InAl₂GaO₆ (#146) by GGA-PBE → energy of mixing from InAl3O6 and InGa3O6 in the R3 structure 11.50 meV/atom
InAlGa₂O₆ (#146) by GGA-PBE (remark: doubtful: it includes the strain energy of another functional's geometry) → energy of mixing from InAl3O6 and InGa3O6 in the R3 structure 3.699 meV/atom